First-principles data

- alpha-quartz SiO2 (P3221), F on O's site next to interstitial H, charge 0, C1 symmetry, local vibrational mode: the 3rd highest of 4, mainly a stretch of Si-F, in a phonon gap: r2SCAN (remark: its lab check passed, but had no case like this) ω_harm 926 cm-1, harmonic frequency with one ²⁸Si atom 1.58 Å from the defect's F replaced by ³⁰Si 913 cm-1
- clean Si(001)-2×1, band of the rock of SiH2 bonded to C and Ge (mixed with the rock of CH3 bonded to Si; one mode per cell) at the reacting site after the step SiH3CH3(g) → SiH2CH3* + H* (at the two atoms of one dimer (bare Si and bare Ge)), 2.4 nm² cell: PBEsol (remark: the product may have lower forms) harmonic vibrational wavenumber ν̃ 418 cm-1
- β-Si3N4(0001) with 6.0 NH2 and 6.0 NH per nm², band of the skeletal bend at CH bonded to two C and Hf (the lower in wavenumber of 2 such; 2 modes per cell) at the reacting site after the step N-H* + HfCp(NMe2)3 → N-Hf(C5H5)(NMe2)2* + HNMe2, 1.5 nm² cell: r2SCAN+rVV10 (remark: such values missed their lab check in r2SCAN+rVV10; the product may have lower forms) intensity-weighted band center in the harmonic approximation 634 cm-1, harmonic wavenumber after deuteration (H → D) 557 cm-1
- monoclinic HfO2 (P21/c), B on Hf's site, charge -1, C1 symmetry, local vibrational mode: the 3rd highest of 3, mostly of atoms other than the defect's B: r2SCAN (remark: its lab check passed, but had no case like this) ω_harm 967 cm-1, harmonic vibrational frequency with the defect's ¹¹B replaced by ¹⁰B 968 cm-1